First-principles data

[TASK] O vacancy decorated with 2 H atoms near the amorphous Hf0.5Zr0.5O2/amorphous SiO2 interface, 1.2 Å into the a-Hf0.5Zr0.5O2 from interface 1 (remark: one site in one model; the passivant doesn't stay bonded at the defect; a nearby site is lower; a lower state of another sort isn't counted; its depth differs with its charge; the same calculation in HSE06 missed its lab check): (+4/+2) charge transition level above the VBM of amorphous Hf0.5Zr0.5O2 = 2.06 eV